Calculated properties

compound; symmetry; case; method; remark; ³³S Fermi contact hyperfine coupling [MHz]; b(³³S) [A∥ = a + 2b] [MHz]
silicon (Si); -; gold at a substitutional site paired with sulfur at a substitutional site, charge +1, spin 1, about C3v symmetry, nucleus: S with 3 Si at 2.32 Å and 1 Au at 2.71 Å, part of the defect, 2.71 Å from the atom with the most spin; DD-PBE0 on HSE06 geometries; "the ground state is unsure; the isotropic part lacks core polarization"; -1.56; -0.42
monoclinic HfO2; P21/c; Al on Hf's site next to S on O's site, charge 0, spin 1/2, on the O site with 3 Hf at a mean 2.08 Å, about C1 symmetry, nucleus: S with 1 Al at 2.25 Å, 1 O at 2.28 Å and 3 Hf at 2.56 to 3.02 Å, part of the defect and with the most spin; r²SCAN on HSE06 geometries; "this charge is never the stable one; the isotropic part lacks core polarization"; 71.4; 46.5